DFT results

formula	space group	system	theory	density of states within about 0.2 eV of the Fermi energy [states/eV per atom]
NiTi(100) slab	Pnma	slab thickness = 10.2 Å	HSEsol	0.363
AuCuZr(100) slab	I4mm	slab thickness = 8.5 Å	DFT-LDA	0.739